{"compound": "the gas-phase dissociation OsBr → Os + Br", "method": "PBE0-D3(BJ)//ωB97X-D3(BJ)", "remark": "not checked against measurements; includes a large, rough spin-orbit shift", "bond dissociation energy at 0 K [eV]": 3.19}
{"compound": "the gas-phase dissociation CrOBr3 → CrBr3 + O", "method": "B2GP-PLYP-D3(BJ)//ωB97X-D3(BJ)", "remark": "not checked against measurements; spin-contaminated", "bond dissociation energy at 0 K [eV]": 4.06}
{"compound": "gas-phase dissociation TeCl(NHMe) → Te(NHMe) + Cl", "method": "ωB97M-V//ωB97X-D3(BJ)", "remark": "not checked against measurements", "bond dissociation energy at 0 K [eV]": 2.76}
{"compound": "the gas-phase dissociation H2NCH2CH2NH2 → NH2CHCH2NH2 + H", "system": "parent molecule: ethylenediamine", "method": "CCSD(T)//ωB97X-D3(BJ)", "remark": "not checked against measurements", "bond dissociation energy at 0 K [eV]": 3.87}
{"compound": "the gas-phase dissociation MoCp2F → MoCpF + Cp", "method": "r2SCAN-D4//ωB97X-D3(BJ)", "remark": "not checked against measurements", "bond dissociation energy at 0 K [eV]": 3.27}
{"compound": "unimolecular decomposition of PdH₂(g) to PdH(g) and H(g)", "method": "PBE0-D3(BJ)//ωB97X-D3(BJ)", "remark": "not checked against measurements; a species has a lower, rearranged form", "bond dissociation energy at 0 K [eV]": 1.12}
{"compound": "the gas-phase dissociation Te(OMe)2 → Te(OMe) + OCH3", "method": "CCSD(T)//ωB97X-D3(BJ)", "remark": "not checked against measurements", "bond dissociation energy at 0 K [eV]": 2.45}
{"compound": "gas-phase dissociation Pd(allyl)F → Pd(allyl) + F", "method": "PBE0-D3(BJ)//ωB97X-D3(BJ)", "remark": "not checked against measurements", "bond dissociation energy at 0 K [eV]": 4.33}
{"compound": "unimolecular decomposition of WO₂H(g) to W(O)H(g) and O(g)", "method": "ωB97M-V//ωB97X-D3(BJ)", "remark": "not checked against measurements", "bond dissociation energy at 0 K [eV]": 7.22}
{"compound": "dissociation of gaseous InH(NH₂)₂ into InH(NH₂) and NH₂", "method": "PBE0-D3(BJ)//ωB97X-D3(BJ)", "remark": "not checked against measurements", "bond dissociation energy at 0 K [eV]": 3.04}
{"compound": "gas-phase dissociation CuCl(vtms) → Cu(vtms) + Cl", "system": "vtms: vinyltrimethylsilane", "method": "B2GP-PLYP-D3(BJ)//ωB97X-D3(BJ)", "remark": "not checked against measurements", "bond dissociation energy at 0 K [eV]": 5.20}
{"compound": "gas-phase dissociation ZnEt(tBu) → ZnEt + tBu", "method": "B2GP-PLYP-D3(BJ)//ωB97X-D3(BJ)", "remark": "not checked against measurements", "bond dissociation energy at 0 K [eV]": 2.46}
{"compound": "unimolecular decomposition of C₂F₅Br(g) to C₂F₅(g) and Br(g)", "system": "parent molecule: bromopentafluoroethane", "method": "PBE0-D3(BJ)//ωB97X-D3(BJ)", "remark": "not checked against measurements", "bond dissociation energy at 0 K [eV]": 2.82}
{"compound": "the gas-phase dissociation RhOBr2 → RhBr2 + O", "method": "B2GP-PLYP-D3(BJ)//ωB97X-D3(BJ)", "remark": "not checked against measurements", "bond dissociation energy at 0 K [eV]": 4.21}
{"compound": "the gas-phase dissociation SnH2Ph → SnHPh + H", "method": "ωB97M-V//ωB97X-D3(BJ)", "remark": "not checked against measurements", "bond dissociation energy at 0 K [eV]": 1.92}
{"compound": "unimolecular decomposition of SbHBr(g) to SbBr(g) and H(g)", "method": "B2GP-PLYP-D3(BJ)//ωB97X-D3(BJ)", "remark": "not checked against measurements", "bond dissociation energy at 0 K [eV]": 2.41}
{"compound": "the gas-phase dissociation NbI4 → NbI3 + I", "method": "r2SCAN-D4//ωB97X-D3(BJ)", "remark": "not checked against measurements", "bond dissociation energy at 0 K [eV]": 2.89}
{"compound": "reaction Ir(OH)(g) → Ir(g) + OH(g)", "method": "ωB97M-V//ωB97X-D3(BJ)", "remark": "not checked against measurements", "bond dissociation energy at 0 K [eV]": 3.36}
{"compound": "gas-phase dissociation Hnacnac → CH3NC(CH3)CHCCH3 + NHMe", "system": "parent molecule: N,N'-dimethyl-2,4-pentanediimine (enamine)", "method": "ωB97M-V//ωB97X-D3(BJ)", "remark": "not checked against measurements", "bond dissociation energy at 0 K [eV]": 4.44}
{"compound": "the gas-phase dissociation SiBr(NMe2)3 → SiBr(NMe2)2 + NMe2", "method": "ωB97M-V//ωB97X-D3(BJ)", "remark": "not checked against measurements", "bond dissociation energy at 0 K [eV]": 4.24}
{"compound": "unimolecular decomposition of H₂CS(g) to CH₂(g) and S(g)", "method": "B2GP-PLYP-D3(BJ)//ωB97X-D3(BJ)", "remark": "not checked against measurements", "bond dissociation energy at 0 K [eV]": 5.47}
{"compound": "dissociation of gaseous Ni(CO)(PF₃) into Ni(PF₃) and CO", "method": "PBE0-D3(BJ)//ωB97X-D3(BJ)", "remark": "not checked against measurements", "bond dissociation energy at 0 K [eV]": 1.95}
{"compound": "the gas-phase dissociation FeI(CO) → FeI + CO", "method": "PBE0-D3(BJ)//ωB97X-D3(BJ)", "remark": "not checked against measurements; a ground state's spin is unsure", "bond dissociation energy at 0 K [eV]": 1.82}
{"compound": "the gas-phase dissociation OsO2Cl → OsO2 + Cl", "method": "CCSD(T)//ωB97X-D3(BJ)", "remark": "not checked against measurements; some of this molecule's thresholds have a large triples correction", "bond dissociation energy at 0 K [eV]": 4.05}